r2SCAN predicts that Ti8C3N4 (space group C2/m) has an interband ε_2 at 0.5 eV of 59, an interband ε_2 at 0.75 eV of 43, an interband ε_2 at 1 eV of 33, an interband ε_2 at 1.25 eV of 24, an interband ε_2 at 1.5 eV of 22 and an interband ε_2 at 2 eV of 17.

r2SCAN predicts that CuPt2TiLa (space group I-4m2) has a mean atoms-in-molecules (AIM) charge on La of 1.59 e, a mean atoms-in-molecules (AIM) charge on Ti of 1.49 e, a mean atoms-in-molecules (AIM) charge on Pt of -1.48 e and a mean atoms-in-molecules (AIM) charge on Cu of -0.13 e.

r2SCAN gives RhSrTeO6 (space group P312) an effective density of states at the valence band edge at room temperature of 6.5e+19 cm^-3, an energy offset ΔE to the next same-spin valence band of 0.33 eV and an energy separation between the spin-up and spin-down valence-band maxima of 0.23 eV.

r2SCAN gives Hf4C2SeS (space group P-6m2) a shortest Hf–C bond length of 2.30 Å, a shortest Hf–S bond length of 2.67 Å and a shortest Hf–Se bond length of 2.76 Å.

r2SCAN gives RhNi2 (space group C2/c) a first-neighbor distance r(Ni–Ni) of 2.52 Å and a shortest Ni–Rh bond length of 2.52 Å.

r2SCAN predicts that Ca2Rh2InSn3 (space group Cm) has a real part ε_1 of the complex permittivity for 633 nm light of 0.33 and an optical dielectric constant (imaginary part, 633 nm) of 13.

r2SCAN predicts that NbIrAl2 (space group P4/mmm) has an average Bader volume per Nb atom of 18.7 Å^3, an average Bader volume per Ir atom of 25.1 Å^3 and an average Bader volume per Al atom of 8.2 Å^3.

r2SCAN predicts that La2Ag3Zn4In (space group P-4m2) has an unscreened free-carrier plasma energy ħω_p of 4.34 eV, a smallest principal value of unscreened ħω_p of 3.06 eV, a lowest-energy plasmon of 11.11 eV, a plasmonic FOM (−Re ε/Im ε) at 633 nm of 0.50, a solar absorptance α_s (opaque) of 33 % and a luminous transmittance of a 10 nm thick film of 34 %.

r2SCAN gives Al2Ga3Ca2 (space group C2/m) a perceptual lightness L* of 83, a CIELAB a* (+ red, − green) of 0.00, a CIELAB b* of 1 and a CIE 1976 a,b chroma of 1.

r2SCAN gives LaRh6Sb4 (space group P-6m2) an incompressibility of 163 GPa.

r2SCAN predicts that ZnCuLa2Si2 (space group P-6m2) has an absolute value of the nuclear quadrupole coupling constant of copper of 43.6 MHz, a maximum copper nuclear quadrupole resonance (NQR) frequency of 21.8 MHz, an electric field gradient (EFG) V_zz at zinc nuclei of 4.88 ×10²¹ V/m², an EFG asymmetry parameter η at the Zn site of 0.00, an absolute value of the nuclear quadrupole coupling constant of zinc of 14.4 MHz and a maximum zinc nuclear quadrupole resonance (NQR) frequency of 4.32 MHz.

HSE06 predicts that C12H6Br4O4S (space group C2/c) has a calculated direct band gap of 4.06 eV and a calculated band gap with SOC of 4.05 eV.